Simulation summary

Task: estimate the DFT-r2SCAN result for intermetallic Au₅Li₄ (I4/mmm, no. 139).
Answer: cell parameter a 8.492 Å and volumetric mass density 11.48 g/cm^3

Task: estimate the DFT-r2SCAN result for intermetallic V₂WMo₂ (R-3m, no. 166).
Answer: cell parameter a 4.349 Å, c-axis lattice parameter 13.42 Å, volumetric mass density 10.82 g/cm^3 and mean NN distance 2.655 Å

Q: What does DFT-PBEsol give for Cd₂InSbO₆ (R3, no. 146) (remark: without LO-TO splitting)?
A: The highest optical phonon frequency at Γ is 681 1/cm.

Task: estimate the HISS result for D03 trimanganese silicide.
Answer: magnetization M 3.1 Bohr magnetons per atom

Q: What does DFT-HSE06 give for the copper gold aluminum telluride CuAuAl₂Te₄ (I-4, no. 82) (2 GPa)?
A: The computed minimum direct band gap is 1.919 eV and the directionally averaged hole effective mass (harmonic mean) is 0.342 m₀.

Task: estimate the PET-OMat-S (machine-learned potential) result for intermetallic Pr₂MnIr₂ (C2/m, no. 12).
Answer: E_f -0.5 eV/atom

Task: estimate the SevenNet-l3i5 (machine-learned potential) result for Y₄Rh₂Co₂BC (I4/mmm, no. 139).
Answer: volume per atom 18 A^3/atom

Task: estimate the HSE06+BSE result for cinnabar mercury telluride (-3.6% [0001] uniaxial strain, lateral dimensions fixed).
Answer: median ħω of optical transitions 2.958 eV